Computed values

compound  symmetry  theory  calculated band gap [eV]  measured
Ta2O5  Cmmm  HSE06@PBE  3.95  Ta2O5 (phase not stated): band gap = 4.0 eV (n-type)